DFT results

According to DFT-LDA, Sb substituting for Hg (site 2 of 2) in MgHgZnS3 (P3m1) (1 in 6) (remark: doubtful: the moment doesn't fit the electron count, so bands are partly filled on this k-mesh) has a total magnetization of the cell of 0.569 Bohr magnetons and a largest atomic spin magnetic moment of 0.062 Bohr magnetons.
According to Hartree-Fock, Ge_O in rock-salt baria (Fm-3m) (1/27 substitution) has a total magnetization of the cell of 2 Bohr magnetons and a largest atomic spin magnetic moment of 0.733 Bohr magnetons.